Calculated properties

r2SCAN+rVV10 with HSE06 band edges predicts that PbFI on PdSe2 (remark: this method failed a lab check: barrier for holes) has a hole barrier from the lower sheet into the upper of 1.03 eV.
r2SCAN+rVV10 predicts that P-1 Te3SeO8(001) on Cmcm KCuO2(010) has a work of separation of 0.240 J/m², a shortest distance across of 2.57 Å and an interface dipole of 0.732 eV.
HSE06 + SOC predicts that the interface of InGaAs (In fraction 0.125) with In$_{0.375}$Al$_{0.625}$As$_{0.4375}$P$_{0.5625}$, coherently strained to (001)-oriented GaAs has an electron barrier from the first layer into the second of 0.324 eV, a hole barrier from the first layer into the second of 0.586 eV, a calculated first layer's gap of 1.09 eV and a calculated second layer's gap of 2.00 eV.
r2SCAN+rVV10 gives Cmcm TiSi2(010) on Fm-3m Cu(100), fit 2 a work of separation of 3.18 J/m², a shortest distance across of 2.31 Å and a contact potential of 0.721 eV.
HSE06 + SOC predicts that the interface of ZnO with CdZnO (Cd fraction 0.0625), coherently strained to (0001)-oriented ZnO has an electron barrier from the first layer into the second of -0.147 eV, a calculated first layer's gap of 2.47 eV and a calculated second layer's gap of 2.29 eV.
HSE06 + SOC gives the interface of GaSb with In$_{0.3125}$Al$_{0.6875}$As$_{0.125}$Sb$_{0.875}$, coherently strained to (001)-oriented GaSb an electron barrier from the first layer into the second of 0.482 eV, a hole barrier from the first layer into the second of 0.261 eV, a calculated first layer's gap of 0.589 eV and a calculated second layer's gap of 1.33 eV.
r2SCAN+rVV10 with HSE06 band edges gives antimonene on ZrSe2 (remark: unreliable, as it has next to no gap; this method failed a lab check: barrier for holes) a hole barrier from the lower sheet into the upper of -0.841 eV.
r2SCAN+rVV10 predicts that tetragonal Y$_2$Si in I4/mmm, no. 139 has a work of adhesion to MgO(001) by r2SCAN+rVV10 of 0.80 J/m².
r2SCAN+rVV10 with HSE06 band edges predicts that a Sr$_2$TiO$_4$(001) (I4/mmm)/TiO$_2$(112) (I4$_1$/amd) heterostructure has a valence offset (film less substrate) of 2.64 eV and a conduction offset (film less substrate) of 2.58 eV.
r2SCAN+rVV10 with HSE06 band edges gives rhombohedral LiCoO2(10-14)/cubic GaAs(100) a valence offset (film less substrate) of -2.24 eV and a conduction offset (film less substrate) of 0.711 eV.
r2SCAN+rVV10 gives a ZrC(100) (Fm$\bar{3}$m)/RhSi(100) (P2$_1$3) junction a work of separation of 3.03 J/m², a shortest distance across of 2.00 Å and a contact potential of -0.463 eV.
r2SCAN+rVV10 with HSE06 band edges gives TiAl(101) on an Al$_2$O$_3$(0001) (corundum type) substrate an electron barrier of 4.37 eV.
r2SCAN+rVV10 predicts that a ThCl$_4$(101) (I4$_1$/amd)/Mg$_2$Sn(110) (Fm$\bar{3}$m) junction has a work of separation of 0.446 J/m², a shortest distance across of 2.57 Å and an interface dipole of -0.125 eV.
r2SCAN+rVV10 gives a TaO$_2$(100) (P4$_2$/mnm)/WC(11$\bar{2}$0) (P$\bar{6}$m2) junction a work of separation of 5.22 J/m², a shortest distance across of 2.12 Å and a contact potential of -0.331 eV.
r2SCAN+rVV10 gives a KTbS$_2$(10$\bar{1}$4) (R$\bar{3}$m)/Ge(110) (Fd$\bar{3}$m) junction a work of separation of 0.586 J/m², a shortest distance across of 2.45 Å and an interface dipole of -1.43 eV.
HSE06 + SOC predicts that the interface of SiGe (Ge fraction 0.625) with SiGe (Ge fraction 0.25), coherently strained to (001)-oriented Si$_{0.25}$Ge$_{0.75}$ has an electron barrier from the first layer into the second of -0.361 eV, a hole barrier from the first layer into the second of 0.195 eV, a calculated first layer's gap of 0.869 eV and a calculated second layer's gap of 0.704 eV.
r2SCAN+rVV10 with HSE06 band edges predicts that SiGe(110) (F$\bar{4}$3m) contacted by FePt(001) (P4/mmm) (remark: this method failed a lab check: a barrier's change between two metals on one substrate) has an electron barrier of 0.773 eV and a hole barrier of 0.235 eV.
r2SCAN+rVV10 with HSE06 band edges predicts that a Ca$_3$SnO(100) (Pm$\bar{3}$m)/SnO$_2$(100) (P4$_2$/mnm) heterostructure has a valence offset (film less substrate) of 4.26 eV and a conduction offset (film less substrate) of 1.65 eV.
r2SCAN+rVV10 predicts that a ZrIr$_3$(100) (Pm$\bar{3}$m)/Ti$_3$AlN(100) (Pm$\bar{3}$m) junction has a work of separation of 7.28 J/m², a shortest distance across of 2.56 Å and a contact potential of 1.04 eV.
r2SCAN+rVV10 gives MoS2 on Mo0.25W0.75S2 a binding energy of 17.8 meV/Å², a spacing of 3.38 Å and an interface dipole of 0.00591 eV.
r2SCAN+rVV10 gives a CdCN$_2$(11$\bar{2}$0) (R$\bar{3}$m)/Cu$_2$CdSiS$_4$(010) (Pmn2$_1$) junction a work of separation of 0.535 J/m², a shortest distance across of 2.04 Å and an interface dipole of -0.754 eV.
r2SCAN+rVV10 gives a Cu$_2$SnTe$_3$(010) (Imm2)/Pt$_6$Si$_5$(001) (P2$_1$/m) junction a work of separation of 1.38 J/m², a shortest distance across of 2.42 Å and a contact potential of -0.700 eV.
r2SCAN+rVV10 predicts that P6/mmm YB2(10-10) on Pnma Cd2GeAs4(100) (remark: this method failed a lab check: work of separation) has a work of separation of 1.79 J/m².
HSE06 + SOC gives the interface of In$_{0.5}$Ga$_{0.5}$As$_{0.25}$P$_{0.75}$ with InGaP (In fraction 0.375), coherently strained to (001)-oriented GaAs an electron barrier from the first layer into the second of 0.177 eV, a hole barrier from the first layer into the second of 0.142 eV, a calculated first layer's gap of 1.63 eV and a calculated second layer's gap of 1.95 eV.
r2SCAN+rVV10 predicts that a Ba$_2$ZnAs$_2$(010) (Ibam)/CdS(10$\bar{1}$0) (P6$_3$mc) junction, coincidence cell 2 has a work of separation of 0.912 J/m², a shortest distance across of 2.71 Å and an interface dipole of -2.72 eV.
r2SCAN+rVV10 with HSE06 band edges predicts that Cu$_2$SiS$_3$(010) (Cc) contacted by Pt(111) (Fm$\bar{3}$m) (remark: this method failed a lab check: a barrier's change between two metals on one substrate) has an electron barrier of 1.42 eV and a hole barrier of 1.09 eV.
r2SCAN+rVV10 with HSE06 band edges gives a Cs$_2$S(001) (Pnma)/AgGaS$_2$(110) (I$\bar{4}$2d) heterostructure a valence offset (film less substrate) of 0.447 eV and a conduction offset (film less substrate) of 1.39 eV.
r2SCAN+rVV10 with HSE06 band edges predicts that the InOCl/PtSe$_2$ vdW heterojunction has an electron barrier from the lower sheet into the upper of -0.327 eV.
r2SCAN+rVV10 with HSE06 band edges predicts that a Sr$_2$Nb$_2$O$_7$(010) (Cmc2$_1$)/InP(100) (F$\bar{4}$3m) heterostructure has a valence offset (film less substrate) of -3.18 eV and a conduction offset (film less substrate) of -0.509 eV.
r2SCAN+rVV10 with HSE06 band edges predicts that ML PdSe$_2$ in contact with V(110) (remark: the sheet didn't stay whole; this method failed a lab check: a barrier's change between two contacts, against spectra) has an electron barrier of 1.10 eV and a hole barrier of 1.14 eV.
r2SCAN+rVV10 gives an Al(111) (Fm$\bar{3}$m)/Ba$_3$As$_2$O$_8$(0001) (R$\bar{3}$m) junction a shortest distance across of 2.00 Å and an interface dipole of 3.50 eV.
r2SCAN+rVV10 predicts that I4/mmm Pa(101) on I41/amd YSi2(101) has a work of separation of 3.41 J/m², a shortest distance across of 2.86 Å and a contact potential of -1.17 eV.